Computed values

tungsten mononitride (WN) (Pm-3m), migration of the vanadium interstitial / PBEsol on r2SCAN geometries / V magnetic moment in the lowest-energy configuration 0 μ_B
zirconium (Zr) (P6₃/mmc), vacancy-assisted vanadium migration, on Zr's site, paired with a vacancy of Zr / DFT-r2SCAN / magnetic moment of V at the transition state 2.68 μ_B / transition-state relaxation volume -16.0 Å³ / shortest V–Zr separation in the transition-state geometry 2.61 Å